Calculated properties

DFT (PBEsol) predicts that the (11-20) facet of hexagonal ZnFrAs (P-6m2, #187) (film 6.4 angstroms in thickness) has a surface energy γ of 0.3 J/m².